Simulation summary

HfTi2O6 (C222) by PBE -> unit-cell parameter a 5.808 Å, cell length b 10.34 Å, c-axis length 6.468 Å, density ρ 3.166 g/cm³, mean nearest-neighbour (NN) spacing 1.832 Å, shortest Ti–neighbor distance in the first coordination shell 1.816 Å
GeSi2O6 (C222), uniaxial strain ∥ [001]: -1.5% by LDA -> unit-cell parameter a 5.139 Å, cell length b 9.055 Å, c-axis length 5.562 Å, density ρ 2.885 g/cm³, mean nearest-neighbour (NN) spacing 1.620 Å, shortest O–neighbor distance in the first coordination shell 1.605 Å
InBP2 (P3m1), uniaxial strain ∥ [0001]: +2% by r2SCAN -> unit-cell parameter a 3.629 Å, c-axis length 6.442 Å, density ρ 4.240 g/cm³, mean nearest-neighbour (NN) spacing 2.147 Å, shortest B–neighbor distance in the first coordination shell 1.975 Å, longest B–neighbour distance in the first coordination sphere 2.189 Å
W2SSe3 (P3m1) by PBE+D3(BJ) -> unit-cell parameter a 3.255 Å, c-axis length 12.76 Å, density ρ 9.030 g/cm³, mean nearest-neighbour (NN) spacing 2.495 Å
PdNiGe (P3m1), -0.8% biaxial strain parallel to (0001) by PBE -> unit-cell parameter a 4.035 Å, c-axis length 6.080 Å, density ρ 9.210 g/cm³, mean nearest-neighbour (NN) spacing 2.419 Å, shortest Pd–neighbor distance in the first coordination shell 2.444 Å, longest Pd–neighbour distance in the first coordination sphere 3.279 Å [measured: unstrained PdNiGe (PbFCl type, P4/nmm): density 9.74 g/cm³ (X-ray density, X-ray diffraction)]
In2TlGaTe4 (I222), -1.2% biaxial strain parallel to (100) by PBEsol -> unit-cell parameter a 6.949 Å, cell length b 8.190 Å, c-axis length 8.222 Å, density ρ 7.197 g/cm³, mean nearest-neighbour (NN) spacing 2.874 Å, shortest In–neighbor distance in the first coordination shell 2.809 Å
ZnBi (Pbca), -0.8% biaxial strain parallel to (001) by PBEsol -> unit-cell parameter a 6.329 Å, cell length b 7.881 Å, c-axis length 8.357 Å, density ρ 8.744 g/cm³, mean nearest-neighbour (NN) spacing 2.681 Å, shortest Bi–neighbor distance in the first coordination shell 2.724 Å
AgBiGe2P4 (I-4), +1% biaxial strain parallel to (001) by PBE -> unit-cell parameter a 6.054 Å, c-axis length 10.52 Å, density ρ 5.050 g/cm³, mean nearest-neighbour (NN) spacing 2.444 Å, shortest P–neighbor distance in the first coordination shell 2.363 Å, longest P–neighbour distance in the first coordination sphere 2.815 Å